Relaxed structures from a DFT study of interstitial C near the interface of SiO2 on the polar faces of 4H-SiC (model 3)

They can include metastable forms and reference structures, such as a clean host or a free molecule. Learned potentials proposed many of the starting structures, and made any amorphous part.

A periodic cell (C92H8O62Si119, charge -1, net moment 1 μB), relaxed in r2SCAN:
281
Lattice="11.0972 0 0 -0.4268 11.089 0 -0.2774 0.1456 26.3739" pbc="T T T"
C 4.121 4.503 0.6
C 3.27 7.491 0.577
C 0.035 0.057 0.737
C 8.03 0.794 0.66
C 5.025 1.53 0.686
C 1.955 2.188 0.74
C 10.125 3.016 0.716
C 7.13 3.769 0.667
C 1.151 5.225 0.732
C 6.309 6.713 0.748
C 5.507 9.651 0.665
C 9.293 5.971 0.78
C 0.329 8.177 0.779
C 8.507 8.988 0.807
C 2.412 10.414 0.831
Si 3.712 2.757 1.225
Si 9.769 1.267 1.265
Si 6.733 2.031 1.299
Si 0.722 3.502 1.324
Si 8.844 4.246 1.31
Si 5.846 4.986 1.298
Si 2.861 5.745 1.256
Si 8.025 7.208 1.331
Si 5.009 7.946 1.29
Si 4.186 10.888 1.272
Si -0.109 6.46 1.357
Si 2.025 8.661 1.364
Si 10.225 9.45 1.396
Si 7.172 10.189 1.358
Si 1.621 0.548 1.609
C 9.724 1.277 3.188
C 6.721 2.023 3.187
C 3.717 2.762 3.152
C 0.741 3.5 3.216
C 8.849 4.238 3.203
C 5.854 4.982 3.184
C 2.879 5.732 3.167
C -0.103 6.46 3.239
C 8.011 7.218 3.216
C 5.004 7.942 3.185
C 2.034 8.667 3.249
C 7.16 10.165 3.228
C 4.164 10.889 3.186
C 10.171 9.427 3.271
C 1.609 0.544 3.398
Si 6.295 0.299 3.84
Si 8.433 2.51 3.828
Si 5.431 3.257 3.812
Si 2.453 4.002 3.819
Si 7.571 5.476 3.829
Si 4.578 6.217 3.824
Si 6.718 8.433 3.84
Si 3.339 1.049 3.877
Si 0.306 1.794 3.898
Si 10.559 4.737 3.852
Si 1.604 6.944 3.864
Si 9.72 7.696 3.87
Si 3.737 9.169 3.853
Si 0.762 9.887 3.937
Si 8.874 10.653 3.865
C 6.294 0.293 5.73
C 8.429 2.51 5.724
C 5.436 3.254 5.71
C 2.455 3.998 5.721
C 10.565 4.737 5.743
C 7.571 5.473 5.722
C 4.58 6.215 5.719
C 6.715 8.426 5.731
C 3.734 9.171 5.745
C 3.323 1.043 5.76
C 0.313 1.786 5.774
C 1.605 6.949 5.753
C 9.713 7.693 5.758
C 0.754 9.899 5.806
C 8.862 10.646 5.753
Si 6.716 2.02 6.347
Si 5.859 4.982 6.346
Si 1.604 0.551 6.401
Si 9.705 1.283 6.379
Si 3.735 2.771 6.365
Si 0.751 3.511 6.381
Si 8.857 4.241 6.354
Si 2.881 5.718 6.371
Si -0.103 6.462 6.384
Si 8.001 7.197 6.363
Si 5.008 7.934 6.368
Si 2.035 8.667 6.406
Si 10.136 9.413 6.408
Si 7.149 10.147 6.366
Si 4.165 10.892 6.38
C 9.707 1.277 8.249
C 6.712 2.014 8.226
C 3.726 2.767 8.242
C 8.863 4.244 8.232
C 5.856 4.981 8.229
C 8.005 7.197 8.241
C 7.146 10.137 8.248
C 1.597 0.55 8.287
C 0.753 3.509 8.265
C 2.875 5.718 8.257
C -0.099 6.469 8.269
C 5.004 7.929 8.252
C 2.028 8.67 8.288
C 10.135 9.415 8.292
C 4.153 10.887 8.257
Si 7.147 3.748 8.837
Si 10.98 0.055 8.928
Si 8 0.777 8.864
Si 4.994 1.53 8.874
Si 2.032 2.278 8.92
Si 10.138 2.998 8.876
Si 4.145 4.483 8.888
Si 1.172 5.234 8.912
Si 9.29 5.975 8.882
Si 6.301 6.708 8.872
Si 3.299 7.433 8.92
Si 0.321 8.19 8.942
Si 8.43 8.909 8.915
Si 5.434 9.653 8.886
Si 2.447 10.398 8.918
C 7.993 0.764 10.734
C 7.15 3.747 10.697
C 6.309 6.709 10.749
C 10.97 0.062 10.826
C 4.982 1.527 10.754
C 2.033 2.283 10.82
C 10.137 2.988 10.751
C 4.138 4.48 10.775
C 1.165 5.235 10.806
C 9.306 5.978 10.764
C 3.289 7.426 10.819
C 0.323 8.203 10.849
C 8.434 8.897 10.815
C 5.426 9.645 10.767
C 2.44 10.4 10.805
Si 6.709 2.013 11.289
Si 8.869 4.241 11.315
Si 5.864 4.979 11.313
Si 9.661 1.287 11.435
Si 0.73 3.509 11.419
Si 8.018 7.156 11.45
Si 5.009 7.913 11.397
Si 7.139 10.13 11.389
Si 4.15 10.885 11.403
Si 1.59 0.552 11.452
Si 3.747 2.77 11.477
Si 2.864 5.695 11.471
Si -0.095 6.476 11.467
Si 2.035 8.689 11.493
Si 10.127 9.432 11.499
C 6.703 1.991 13.097
C 8.893 4.25 13.133
C 5.848 4.983 13.127
C 1.584 0.582 13.317
C 0.697 3.516 13.294
C 5.014 7.879 13.267
C 7.118 10.107 13.259
C 4.165 10.88 13.284
C 9.607 1.299 13.362
C 3.777 2.772 13.448
C 2.86 5.668 13.414
C -0.076 6.489 13.381
C 8.031 7.11 13.388
C 2.068 8.704 13.402
C 10.115 9.453 13.4
Si 6.299 0.326 13.776
Si 0.242 1.785 13.864
Si 8.274 2.648 13.863
Si 5.631 3.294 13.895
Si 10.504 4.762 13.887
Si 7.53 5.264 13.89
Si 4.619 6.135 13.863
Si 6.728 8.349 13.853
Si 3.322 1.013 13.953
Si 2.38 3.916 14.04
Si 1.65 6.991 14.023
Si 9.724 7.714 14.026
Si 3.822 9.157 13.97
Si 8.769 10.648 13.986
Si 0.758 9.963 14.112
C 7.152 3.723 15.111
O 6.422 0.546 15.392
O 0.12 1.882 15.479
O 10.188 4.817 15.513
O 4.83 5.924 15.477
O 6.668 8.246 15.474
O 3.388 0.884 15.569
O 4.198 9.137 15.601
O 8.433 10.678 15.619
O 2.051 3.678 15.673
O 1.865 7.148 15.652
O 9.795 7.784 15.659
C 0.79 10.066 15.915
H 10.352 8.535 15.992
H 7.161 3.713 16.196
Si 7.091 11.086 16.446
Si 1.044 2.67 16.548
Si 5.518 8.741 16.499
Si 2.366 0.158 16.657
Si 10.514 4.921 17.09
Si 4.695 6.029 17.075
Si 1.886 6.763 17.218
O 6.28 9.941 17.285
O 1.76 1.525 17.403
O 7.889 1.186 17.462
O 0.023 3.479 17.517
O 3.171 5.835 17.52
O 0.572 5.935 17.486
O 5.184 7.521 17.511
O 5.521 4.851 17.795
O 2.88 10.665 17.864
O 9.331 5.497 18.048
O 1.896 7.861 18.411
Si 7.607 1.653 18.956
O 7.057 3.171 19.018
Si 5.753 4.108 19.206
Si 9.671 6.306 19.436
O 10.558 7.68 19.418
Si 2.644 10.575 19.443
O 6.541 0.679 19.713
O 4.5 3.193 19.672
Si 0.964 8.257 19.684
O 9.011 1.584 19.767
O 1.21 9.863 19.812
O 8.232 6.722 20.034
O 3.867 9.631 19.97
O 3.099 0.95 20.161
O 6.034 5.241 20.325
O 10.464 5.221 20.371
O 5.926 7.898 20.521
Si 3.891 2.199 20.809
Si 6.816 6.577 20.78
O 1.41 7.666 21.15
Si 4.817 8.946 21.069
Si 6.311 0.61 21.327
Si 9.084 1.692 21.369
O 5.084 1.577 21.721
O 2.967 3.067 21.806
O 9.441 3.197 21.789
Si 10.379 4.506 21.81
O 5.616 10.171 21.797
O 10.16 0.672 22.002
O 7.649 1.235 21.994
O 2.8 5.711 22.097
O 3.871 8.114 22.076
Si 2.496 7.295 22.286
O 0.709 4.138 22.447
O 7.127 6.395 22.368
Si 2.306 4.271 22.638
O 9.658 5.545 22.799
O 8.736 9.651 23.247
Si 8.268 6.003 23.429
Si 9.508 11.067 23.435
O 2.027 7.611 23.849
O -0.124 11.011 24.111
O 2.693 4.218 24.229
O 8.682 7.29 24.3
Si 8.063 8.749 24.411
O 9.043 0.842 24.464
O 7.76 4.932 24.501
O 6.456 8.622 24.517
O 5.274 4.132 24.604
O 7.152 2.441 24.655
O 3.964 9.126 24.683
O 5.97 11.111 24.659
O 4.092 6.419 24.758
Si 3.173 7.743 25.041
Si 3.919 4.838 25.111
Si 7.602 1.002 25.181
Si 6.756 3.886 25.19
Si 5.392 9.683 25.184
Si 0.821 0.392 25.556
O 1.362 1.967 25.692
O 8.544 9.446 25.782
O 1.746 10.549 25.779
H 4.755 1.658 25.961
H 9.881 3.184 25.991
H 0.821 5.365 26.007
H 6.05 6.856 26.027
H 9.051 6.131 26.065
H 0.051 8.334 26.055

A periodic cell (C92H8O62Si119, charge -1, net moment 1 μB), relaxed in r2SCAN:
281
Lattice="11.0972 0 0 -0.4268 11.089 0 -0.2774 0.1456 26.3739" pbc="T T T"
C 4.14 4.507 0.612
C 3.3 7.489 0.608
C 0.053 0.058 0.723
C 8.047 0.797 0.655
C 5.043 1.53 0.684
C 1.976 2.19 0.732
C 10.146 3.017 0.706
C 7.142 3.767 0.668
C 1.175 5.227 0.731
C 6.331 6.715 0.748
C 5.528 9.653 0.671
C 9.316 5.971 0.768
C 0.353 8.176 0.771
C 8.527 8.989 0.797
C 2.428 10.414 0.818
Si 3.732 2.757 1.222
Si 9.788 1.268 1.254
Si 6.751 2.03 1.297
Si 0.743 3.503 1.316
Si 8.863 4.246 1.297
Si 5.866 4.988 1.299
Si 2.883 5.744 1.269
Si -0.086 6.46 1.348
Si 8.049 7.209 1.322
Si 5.036 7.947 1.299
Si 4.203 10.888 1.266
Si 2.046 8.663 1.363
Si 10.247 9.45 1.383
Si 7.193 10.191 1.353
Si 1.64 0.548 1.597
C 3.741 2.759 3.15
C 9.748 1.276 3.179
C 6.745 2.019 3.184
C 0.766 3.497 3.209
C 8.874 4.235 3.193
C 5.879 4.98 3.184
C 2.903 5.729 3.172
C -0.078 6.458 3.231
C 8.038 7.216 3.208
C 5.033 7.941 3.189
C 2.057 8.667 3.246
C 7.186 10.163 3.224
C 4.186 10.887 3.181
C 10.196 9.426 3.26
C 1.632 0.542 3.387
Si 6.32 0.295 3.833
Si 8.459 2.507 3.819
Si 5.456 3.253 3.807
Si 2.477 3.997 3.815
Si 10.584 4.733 3.841
Si 7.599 5.474 3.82
Si 4.604 6.214 3.821
Si 6.747 8.432 3.834
Si 3.762 9.167 3.847
Si 3.361 1.045 3.869
Si 0.33 1.791 3.888
Si 1.628 6.943 3.857
Si 9.746 7.695 3.86
Si 0.785 9.886 3.928
Si 8.899 10.652 3.856
C 6.322 0.287 5.724
C 8.459 2.503 5.717
C 5.464 3.247 5.704
C 2.483 3.99 5.715
C 10.595 4.731 5.734
C 7.603 5.468 5.713
C 4.61 6.21 5.712
C 1.633 6.945 5.745
C 9.742 7.69 5.749
C 6.747 8.423 5.724
C 3.762 9.167 5.738
C 8.89 10.642 5.746
C 3.349 1.036 5.753
C 0.341 1.779 5.766
C 0.781 9.896 5.798
Si 6.747 2.013 6.339
Si 8.887 4.233 6.343
Si 5.891 4.975 6.333
Si 1.631 0.545 6.393
Si 9.735 1.276 6.374
Si 3.762 2.762 6.357
Si 0.779 3.503 6.372
Si 2.91 5.712 6.357
Si -0.074 6.457 6.371
Si 8.031 7.193 6.352
Si 5.04 7.93 6.354
Si 2.062 8.664 6.394
Si 10.164 9.41 6.399
Si 7.179 10.143 6.36
Si 4.193 10.886 6.371
C 9.742 1.267 8.248
C 6.748 2.004 8.22
C 3.757 2.753 8.234
C 8.896 4.231 8.22
C 5.891 4.971 8.211
C 2.908 5.709 8.238
C 8.037 7.191 8.229
C 5.038 7.924 8.235
C 7.181 10.132 8.245
C 4.186 10.879 8.248
C 1.626 0.542 8.282
C 0.785 3.495 8.257
C -0.069 6.461 8.253
C 2.059 8.667 8.275
C 10.166 9.411 8.285
Si 7.181 3.738 8.825
Si 8.038 0.77 8.864
Si 5.031 1.52 8.864
Si 2.063 2.264 8.918
Si 10.171 2.988 8.871
Si 4.181 4.471 8.863
Si 1.203 5.222 8.89
Si 9.32 5.963 8.862
Si 6.331 6.699 8.851
Si 3.335 7.426 8.892
Si 0.351 8.183 8.924
Si 8.465 8.902 8.908
Si 5.468 9.646 8.877
Si 2.48 10.396 8.907
Si -0.509 11.135 8.932
C 8.038 0.756 10.738
C 5.025 1.514 10.743
C 10.174 2.975 10.749
C 7.185 3.736 10.685
C 4.178 4.464 10.74
C 9.333 5.962 10.737
C 6.338 6.697 10.724
C 2.067 2.263 10.829
C 1.199 5.22 10.775
C 3.329 7.417 10.78
C 0.356 8.192 10.828
C 8.474 8.887 10.813
C 5.466 9.638 10.76
C 2.477 10.401 10.795
C -0.514 11.138 10.847
Si 6.749 2.004 11.285
Si 8.901 4.228 11.303
Si 5.895 4.968 11.294
Si 0.765 3.5 11.411
Si 2.907 5.682 11.414
Si -0.07 6.457 11.424
Si 8.043 7.139 11.419
Si 5.043 7.902 11.374
Si 2.078 8.68 11.444
Si 7.18 10.122 11.385
Si 4.19 10.877 11.396
Si 1.629 0.536 11.48
Si 9.704 1.28 11.452
Si 3.791 2.759 11.454
Si 10.169 9.414 11.504
C 6.744 1.981 13.093
C 8.924 4.236 13.121
C 5.876 4.975 13.109
C 5.051 7.868 13.243
C 0.74 3.51 13.287
C 2.905 5.656 13.313
C -0.052 6.465 13.315
C 8.043 7.09 13.337
C 2.117 8.69 13.324
C 7.167 10.098 13.258
C 4.207 10.87 13.284
C 1.627 0.555 13.392
C 9.658 1.293 13.4
C 3.823 2.764 13.409
C 10.162 9.428 13.442
Si 6.345 0.316 13.774
Si 4.636 6.127 13.842
Si 6.76 8.333 13.828
Si 0.288 1.802 13.918
Si 8.306 2.645 13.872
Si 5.667 3.29 13.878
Si 10.534 4.755 13.874
Si 7.554 5.252 13.868
Si 1.683 6.96 13.908
Si 3.861 9.134 13.947
Si 3.387 1.019 13.95
Si 2.445 3.938 13.974
Si 9.738 7.657 13.979
Si 8.809 10.638 14.007
Si 0.837 9.891 14.09
C 7.175 3.726 15.104
O 6.475 0.535 15.389
O 0.205 1.995 15.537
O 10.193 4.836 15.494
O 4.8 5.924 15.455
O 1.872 7.093 15.469
H 9.725 7.627 15.457
O 6.729 8.229 15.451
O 3.495 0.945 15.579
O 2.204 3.74 15.609
O 4.246 9.117 15.581
O 8.482 10.66 15.644
C 1.197 9.967 15.972
H 7.173 3.731 16.19
Si 1.175 2.845 16.536
Si 5.569 8.704 16.481
Si 7.124 11.072 16.462
Si 2.537 0.331 16.748
O 1.172 8.956 16.862
Si 4.497 6.1 17.043
Si 10.583 5.129 17.051
Si 1.695 7.292 17.14
O 0.314 6.451 17.241
O 6.316 9.911 17.272
O 1.871 1.686 17.41
O 2.965 6.205 17.373
O 7.89 1.161 17.497
O 0.308 3.798 17.507
O 5.235 7.497 17.489
O 5.16 4.836 17.808
O 2.901 10.793 18.008
O 9.353 5.472 18.072
O 1.844 7.664 18.803
O 6.856 3.169 18.887
Si 7.502 1.69 18.954
Si 5.551 4.093 19.176
Si 9.6 6.275 19.486
O 10.419 7.686 19.59
Si 2.538 10.576 19.565
O 6.478 0.686 19.731
O 4.361 3.134 19.71
O 8.89 1.724 19.797
Si 0.838 8.249 19.878
O 1.09 9.879 19.863
O 8.111 6.624 20.01
O 3.765 9.635 20.064
O 2.95 0.934 20.317
O 5.9 5.196 20.31
O 10.398 5.175 20.407
O 5.815 7.848 20.563
Si 6.705 6.515 20.778
Si 3.798 2.18 20.895
Si 4.729 8.913 21.127
Si 6.246 0.583 21.346
Si 8.995 1.723 21.401
O 1.196 7.805 21.422
O 5.02 1.544 21.759
O 5.57 10.139 21.814
O 2.938 3.092 21.906
O 9.34 3.209 21.891
Si 10.318 4.493 21.86
O 10.107 0.699 21.974
O 7.583 1.203 22.022
O 2.646 5.747 22.139
O 3.772 8.106 22.144
O 7.057 6.331 22.36
Si 2.377 7.329 22.399
O 0.636 4.09 22.509
Si 2.228 4.291 22.698
O 9.625 5.572 22.822
O 8.75 9.663 23.238
Si 8.216 6.006 23.424
Si 9.509 11.087 23.413
O 1.987 7.602 23.988
O -0.115 11.051 24.083
O 2.65 4.266 24.282
O 8.634 7.299 24.281
Si 8.06 8.77 24.398
O 9.045 0.844 24.458
O 7.727 4.95 24.52
O 6.453 8.652 24.503
O 5.25 4.105 24.612
O 7.163 2.45 24.651
O 3.962 9.131 24.711
O 5.959 11.132 24.669
O 4.119 6.427 24.774
Si 3.917 4.847 25.126
Si 3.195 7.741 25.094
Si 7.607 1.009 25.177
Si 6.741 3.883 25.192
Si 5.393 9.697 25.189
Si 0.835 0.401 25.537
O 1.382 1.973 25.685
O 8.556 9.449 25.773
O 1.755 10.553 25.767
H 4.773 1.659 25.959
H 9.903 3.184 25.981
H 0.856 5.37 26.006
H 6.067 6.859 26.027
H 0.083 8.332 26.047
H 9.075 6.134 26.053

A periodic cell (C92H8O62Si119, charge -2), relaxed in r2SCAN:
281
Lattice="11.0972 0 0 -0.4268 11.089 0 -0.2774 0.1456 26.3739" pbc="T T T"
C 4.123 4.503 0.603
C 3.274 7.49 0.579
C 0.037 0.053 0.738
C 8.034 0.793 0.661
C 5.026 1.528 0.685
C 1.958 2.188 0.735
C 10.128 3.014 0.715
C 7.128 3.766 0.669
C 1.155 5.223 0.731
C 6.313 6.711 0.749
C 5.51 9.647 0.666
C 9.297 5.968 0.779
C 0.33 8.176 0.777
C 8.508 8.986 0.809
C 2.415 10.411 0.831
Si 3.713 2.755 1.222
Si 9.772 1.266 1.27
Si 6.734 2.026 1.306
Si 0.726 3.5 1.327
Si 8.847 4.242 1.314
Si 5.848 4.988 1.305
Si 2.865 5.745 1.264
Si 8.028 7.205 1.333
Si 5.012 7.941 1.294
Si 4.191 10.886 1.277
Si -0.104 6.457 1.359
Si 2.028 8.657 1.367
Si 10.228 9.448 1.399
Si 7.173 10.189 1.364
Si 1.625 0.549 1.611
C 9.73 1.275 3.191
C 6.727 2.02 3.189
C 3.723 2.759 3.15
C 0.748 3.497 3.217
C 8.857 4.234 3.203
C 5.862 4.979 3.187
C 2.886 5.73 3.17
C -0.097 6.458 3.238
C 8.017 7.214 3.216
C 5.012 7.941 3.189
C 2.04 8.663 3.249
C 7.169 10.162 3.232
C 4.17 10.887 3.186
C 10.178 9.424 3.271
C 1.615 0.543 3.398
Si 6.302 0.297 3.837
Si 8.44 2.508 3.829
Si 5.44 3.253 3.814
Si 2.462 4 3.818
Si 7.581 5.471 3.829
Si 4.588 6.214 3.822
Si 6.728 8.432 3.841
Si 3.349 1.045 3.876
Si 0.313 1.792 3.897
Si 10.568 4.734 3.85
Si 1.612 6.942 3.86
Si 9.728 7.693 3.87
Si 3.745 9.169 3.851
Si 0.772 9.885 3.936
Si 8.882 10.651 3.865
C 6.311 0.292 5.731
C 8.448 2.508 5.727
C 5.453 3.252 5.712
C 2.474 3.995 5.721
C 10.583 4.735 5.743
C 7.59 5.472 5.724
C 4.599 6.214 5.718
C 6.736 8.426 5.732
C 3.752 9.17 5.743
C 3.339 1.042 5.761
C 0.331 1.785 5.777
C 1.622 6.949 5.751
C 9.731 7.692 5.759
C 0.771 9.898 5.806
C 8.88 10.646 5.755
Si 6.734 2.018 6.348
Si 5.877 4.979 6.344
Si 1.62 0.547 6.402
Si 9.723 1.281 6.383
Si 3.751 2.768 6.365
Si 0.768 3.511 6.381
Si 8.874 4.238 6.354
Si 2.896 5.716 6.368
Si -0.086 6.459 6.383
Si 8.019 7.195 6.363
Si 5.026 7.934 6.362
Si 2.052 8.667 6.402
Si 10.153 9.412 6.406
Si 7.165 10.147 6.367
Si 4.18 10.889 6.379
C 6.725 2.009 8.23
C 3.736 2.76 8.246
C 8.877 4.236 8.235
C 5.868 4.975 8.228
C 8.015 7.192 8.243
C 5.016 7.927 8.247
C 1.608 0.544 8.292
C 9.72 1.271 8.257
C 0.765 3.503 8.268
C 2.886 5.713 8.254
C -0.088 6.464 8.269
C 2.04 8.666 8.287
C 10.148 9.411 8.293
C 7.16 10.135 8.252
C 4.166 10.883 8.259
Si 7.159 3.742 8.836
Si 8.013 0.773 8.87
Si 5.006 1.525 8.877
Si 2.04 2.271 8.923
Si 10.152 2.991 8.88
Si 4.156 4.478 8.884
Si 1.182 5.228 8.909
Si 9.302 5.969 8.879
Si 6.308 6.703 8.865
Si 3.313 7.428 8.912
Si 0.331 8.184 8.94
Si 8.442 8.905 8.915
Si 5.447 9.649 8.885
Si 2.459 10.392 8.918
Si 10.566 11.136 8.936
C 8.007 0.757 10.745
C 7.159 3.738 10.698
C 6.31 6.699 10.74
C 4.993 1.518 10.759
C 2.038 2.274 10.823
C 10.147 2.978 10.759
C 4.144 4.472 10.771
C 1.173 5.225 10.805
C 9.314 5.967 10.761
C 3.301 7.419 10.808
C 0.329 8.193 10.846
C 8.442 8.889 10.815
C 5.436 9.638 10.769
C 2.45 10.389 10.808
C 10.555 11.136 10.843
Si 6.721 2.006 11.297
Si 8.877 4.232 11.315
Si 5.87 4.97 11.307
Si 0.738 3.499 11.422
Si 8.015 7.146 11.43
Si 5.016 7.905 11.39
Si 7.15 10.123 11.392
Si 4.162 10.878 11.405
Si 1.606 0.547 11.462
Si 9.678 1.279 11.452
Si 3.755 2.762 11.471
Si 2.874 5.694 11.46
Si -0.085 6.468 11.463
Si 2.043 8.671 11.48
Si 10.135 9.413 11.503
C 6.717 1.986 13.106
C 8.905 4.243 13.135
C 5.858 4.975 13.12
C 1.611 0.579 13.34
C 0.713 3.513 13.304
C 5.017 7.879 13.265
C 7.138 10.1 13.266
C 4.181 10.874 13.29
C 9.63 1.293 13.391
C 3.789 2.776 13.435
C 2.873 5.671 13.398
C -0.062 6.478 13.38
C 8.016 7.095 13.351
C 2.073 8.699 13.387
C 10.126 9.431 13.428
Si 6.317 0.318 13.777
Si 4.629 6.131 13.848
Si 6.733 8.34 13.838
Si 3.349 1.019 13.929
Si 0.265 1.783 13.891
Si 8.285 2.645 13.878
Si 5.64 3.293 13.9
Si 10.514 4.755 13.884
Si 7.535 5.257 13.882
Si 2.402 3.934 14.02
Si 1.666 6.99 14.002
Si 9.705 7.673 14.001
Si 3.823 9.156 13.973
Si 8.789 10.64 14.003
Si 0.772 9.969 14.074
C 7.164 3.73 15.115
O 6.439 0.524 15.399
O 0.188 1.924 15.515
O 10.185 4.836 15.515
O 4.834 5.923 15.466
H 9.673 7.637 15.478
O 6.697 8.227 15.467
O 3.433 0.955 15.559
O 1.902 7.18 15.63
O 4.221 9.126 15.607
O 8.453 10.649 15.64
O 2.09 3.751 15.664
C 0.881 10.143 15.951
H 7.167 3.723 16.2
Si 5.54 8.714 16.492
Si 7.104 11.063 16.452
Si 1.099 2.762 16.554
Si 2.47 0.319 16.709
O 0.327 9.303 16.732
Si 10.52 4.968 17.085
Si 4.673 6.015 17.059
Si 1.885 6.824 17.204
O 6.299 9.911 17.29
O 1.871 1.676 17.45
O 0.528 6.051 17.433
O 7.89 1.164 17.474
O 0.078 3.558 17.534
O 3.142 5.843 17.489
O 5.196 7.496 17.506
O 5.481 4.825 17.785
O 2.914 10.742 17.91
O 9.331 5.527 18.05
O 1.965 7.833 18.478
Si 7.603 1.648 18.96
O 7.052 3.167 19.004
Si 5.748 4.104 19.198
Si 9.681 6.325 19.445
O 10.572 7.692 19.434
Si 2.653 10.596 19.485
O 6.534 0.685 19.727
O 4.507 3.189 19.695
Si 0.978 8.272 19.689
O 9.008 1.584 19.77
O 1.22 9.881 19.817
O 8.241 6.74 20.043
O 3.877 9.649 19.991
O 3.092 0.961 20.218
O 6.045 5.25 20.299
O 10.467 5.225 20.367
O 5.93 7.905 20.525
Si 3.898 2.211 20.845
Si 6.82 6.582 20.778
Si 4.825 8.95 21.085
O 1.405 7.703 21.173
Si 6.315 0.614 21.345
Si 9.091 1.69 21.372
O 5.093 1.583 21.749
O 2.979 3.087 21.832
O 9.45 3.196 21.781
Si 10.38 4.511 21.809
O 5.627 10.174 21.81
O 10.162 0.666 22.003
O 7.655 1.242 21.999
O 2.787 5.727 22.096
O 3.876 8.116 22.082
Si 2.491 7.312 22.3
O 0.709 4.144 22.447
O 7.118 6.383 22.363
Si 2.304 4.29 22.655
O 9.648 5.545 22.792
O 8.734 9.649 23.245
Si 8.259 5.999 23.431
Si 9.507 11.064 23.441
O 2.028 7.62 23.86
O -0.124 11.007 24.113
O 2.685 4.238 24.241
O 8.676 7.29 24.291
Si 8.058 8.749 24.413
O 9.039 0.845 24.457
O 7.752 4.925 24.496
O 6.452 8.62 24.51
O 5.269 4.13 24.6
O 7.147 2.438 24.654
O 3.965 9.13 24.679
O 5.973 11.107 24.657
O 4.094 6.423 24.754
Si 3.922 4.843 25.124
Si 3.178 7.746 25.055
Si 7.601 1.001 25.189
Si 6.749 3.881 25.198
Si 5.392 9.681 25.192
Si 0.821 0.389 25.562
O 1.355 1.966 25.685
O 8.538 9.446 25.78
O 1.746 10.548 25.777
H 4.756 1.655 25.96
H 9.884 3.181 25.991
H 0.824 5.362 26.007
H 6.054 6.853 26.028
H 9.057 6.126 26.065
H 0.052 8.334 26.054
